Calculated properties

When carbon substituting for oxygen near the interface of amorphous HfO2 on amorphous InGaZn4O7 (a-HfO2 side of interface 1, d = 0.2 Å) is calculated with HISS (remark: one site in one model; a metastable level in HSE06; includes a wider rearrangement of the stack; an unsure charge correction; its depth differs with its charge; the same calculation in HSE06 missed its lab check), the thermodynamic transition level ε(+5/+4) relative to the valence band maximum of amorphous InGaZn4O7 is 1.86 eV.